DFT results

At the r2SCAN50+SOC level, ordered Zn₀.₂₅Hg₀.₇₅S₀.₇₅Se₀.₂₅ (R3m) shows a calculated smallest direct gap of 2.506 eV.
According to r2SCAN, BaCa₂SeO₆ (R-3) (+2% biaxial strain in the (0001) plane, other dimensions held) has a calculated smallest direct gap of 3.267 eV.
According to HSE06, Y₂Sc₂GaN₅ (Immm) (on the lattice of Y2Sc2InN5) has a calculated smallest direct gap of 1.862 eV.
According to HSE06, ordered Cd₀.₈Hg₀.₂Se (I-4) has a calculated smallest direct gap of 1.136 eV.
At the GW (G0W0@PBEsol) level, ordered Ba₀.₅Ca₀.₅HfO₃ (Imm2) (on the lattice of SrCaHf2O6) shows a calculated smallest direct gap of 5.815 eV.
According to LDA+SOC, TiPtSi (F-43m) (at 6 GPa) has a calculated smallest direct gap of 1.388 eV.
At the HSE06 level, ordered Mg₀.₅Zn₀.₅S₀.₂₅Te₀.₇₅ (Pmm2) (+2% uniaxial strain along [100]) shows a calculated smallest direct gap of 2.174 eV.
According to revTPSS, Li₄RaSb₂ (R-3m) (+1% biaxial strain in the (0001) plane, other dimensions held) has a calculated smallest direct gap of 1.134 eV.